Computed values

crystal & space group & case & theory & remark & effective mass of electrons [m_0] \\
\hline
Sb$_{2}$SiWO$_{8}$ & Pm, no. 6 & - & DFT (LDA) & - & 2.37 \\
LuYSi$_{2}$O$_{7}$ & C2, no. 5 & - & DFT-r2SCAN & - & 0.49 \\
BaPbTiSnO6 & P42/mmc & - & DFT-PBE & doubtful & 0.63 \\
CrAgSeTe & R3m, no. 160 & - & MS2 & - & 0.57 \\
CHf$_{2}$O$_{6}$ & C222, no. 21 & - & mBJ & - & 1.57 \\
SnMgK$_{2}$F$_{6}$ & C2/m, no. 12 & - & r2SCAN+rVV10 & doubtful & 0.89 \\
ordered Ga$_{0.25}$Al$_{0.75}$N & P-43m, no. 215 & - & DFT-PBEsol & - & 0.44 \\
ZrCl$_{4}$ & P2/c, no. 13 & -3% strain along [100], no Poisson relaxation & optB88-vdW & doubtful & 2.09 \\
TiZrPb$_{2}$O$_{6}$ & Fm-3m, no. 225 & - & DFT-r2SCAN & doubtful & 0.78 \\
Li8SiGeO8 & Amm2 & -0.5% uniaxial strain along [010] & DFT-PBE & - & 0.65 \\
ScSbSe$_{2}$Te & R3m, no. 160 & - & DFT (LDA) & - & 0.51 \\
PbCu$_{2}$O$_{2}$ & C2/c, no. 15 & +2.25% [100]/[010] shear strain & DFT (LDA) & - & 0.35 \\